Calculated properties

compound & space group & system & measured & theory & result \\
\hline
CdTlRbTe3 & Cc & - & - & r2SCAN+rVV10 & calculated Eg 0.97 eV \\
SrHgHfZrO6 & Pc & temperature: 300 & - & HSE06 hybrid DFT & κL along the highest-κL direction (HSE06, 300 K) 2.29 W/mK; directionally averaged lattice thermal conductivity κL of the isotopically pure crystal at 300 K from the HSE06 phonon BTE 2.13 W/mK; 4ph share of the total scattering rate of heat-carrying phonons at 300 K (HSE06 phonon BTE) 8.5 %; phonon mean-free-path at a normalised accumulated thermal conductivity of 0.5 at 300 K (Peierls–Boltzmann equation, HSE06) 7.0 nm; lattice thermal conductivity κa at 300 K (Boltzmann transport, HSE06 hybrid functional) 2.28 W/mK; lattice contribution to the thermal conductivity along b at 300 K (Boltzmann transport, HSE06 hybrid functional) 1.87 W/mK \\
SbNF10 & P4/n & - & - & r2SCAN+rVV10 & enthalpy of formation -1.57 eV/atom \\
Zn2Mg3Ba & P6/mmm & (11-21) surface & - & r2SCAN meta-GGA & work function Φ 3.05 eV \\
ordered TaGe0.25Si1.75 & P3_212 & - & - & r2SCAN meta-GGA & majority-minus-minority spin polarisation of the current 0.00 %; smallest principal value of the plasma frequency tensor 2.84 eV; largest principal value of the plasma frequency tensor 3.62 eV; resistivity scaling figure of merit ρ0 × λ 23.3 10⁻¹⁶ Ω m²; ρ × λ (best axis) 23.3 10⁻¹⁶ Ω m²; ρλ along the worst axis 23.4 10⁻¹⁶ Ω m² \\
Hf3MgN4 & P6_3/mmc & - & - & r2SCAN meta-GGA & enthalpy of formation -1.81 eV/atom \\
CdTlRbS3 & Cc & temperature: 300 & - & r2SCAN+rVV10 & κph ∥ c (300 K, BTE, r2SCAN) 0.32 W/mK \\
pyrite-type zinc peroxide & - & - & - & HSE06 hybrid DFT & HSE06 electron DOS mass 9.66 mₑ; HSE06 Fermi surface complexity factor for electrons 12.6; me* (HSE06, lightest direction) 1.78 mₑ; largest principal electron effective mass (HSE06) 1.78 mₑ; minimum vertical separation between the two lowest conduction bands near the CBM (HSE06) 0.50 eV; assured HSE06 conduction-band complexity factor 12.6 \\
tantalum oxytrifluoride & I4/m & - & - & HSE06 hybrid DFT & calculated minimum direct band gap 5.84 eV \\
Nb2Ti & P2_1/m & spin-orbit: if heavy & - & linear response in r2SCAN & electron-phonon coupling strength 1.22 \\
molybdenum trioxide-II & - & - & MoO3 (Pnma): refractive index = 2.3 & HSE06, on the structure from r2SCAN+rVV10, of the electrons alone, at long wavelengths & HSE06 refractive index 2.164; HSE06-calculated refractive-index anisotropy Δn 0.295 \\
Hf3SiO8 & P-43m & - & - & an optimally tuned hybrid (PBE-based, with a spin-orbit correction) & calculated band gap indirectness (E_dir − Eg) from the optimally tuned hybrid 0.03 eV \\
SnPrNaSe3 & Imm2 & (310) surface & - & r2SCAN+rVV10 & specific surface energy 0.45 J m-2 \\
gallium(II) sulfide & P-3m1 & - & - & TASK & TASK-calculated energy separation between the lowest direct gap and the fundamental gap 0.12 eV \\
hR3-calcium disilicide & - & spin-orbit: if heavy & - & r2SCAN meta-GGA & 300 K resistivity of 8-nm-wide square nanowires from r2SCAN, corrected for spin-orbit interaction where applicable 61.1 μΩ cm \\
Sr2Cs2SbAsO6 & P2_1 & - & - & r2SCAN meta-GGA & bulk modulus K 33 GPa \\
CaAl2CO2 & P-3m1 & - & - & r2SCAN meta-GGA & calculated Eg 3.17 eV \\
TiMn2O6 & P-31m & - & - & r2SCAN+U & density ρ 4.92 g cm⁻³; formation energy ΔEcp relative to the most competing phases 27 meV atom⁻¹ \\
Be3As2Se2 & I4_1/amd & - & - & r2SCAN meta-GGA & calculated Eg 0.84 eV \\
BaIr2Sn2 & P4/nmm & - & - & r2SCAN meta-GGA & enthalpy of formation -0.48 eV/atom \\
Hf2In3Cu6LiO12 & P-31m & - & - & r2SCAN meta-GGA & magnetization M 0.00 μ_B/atom \\
Al2Si & P63/mmc & start: PBEsol & - & G0W0@PBEsol & electron lifetime at 2 eV (G0W0 on PBEsol) 11.5 fs; electron inelastic mean free path at 2 eV (G0W0 on top of PBEsol) 14.7 nm; inelastic lifetime τ of 2 eV holes from PBEsol-based G0W0 9.0 fs; hole λ_inel (2 eV, G₀W₀ on PBEsol) 11.0 nm; electron inelastic mean free path at 5 eV (G0W0 on top of PBEsol) 3.0 nm \\
MoVSc2C4 & P6_3/mmc & - & - & DFT (PBEsol) & shear modulus 156 GPa; E 384 GPa \\
In2Te & P-3m1 & spin-orbit: if heavy & - & the Boltzmann equation for a metal (r2SCAN, scaled by Ziman's formula, with PBEsol's spin-orbit correction) & Ziman resistivity ρe-ph at T = 77 K 7.65 μΩ cm \\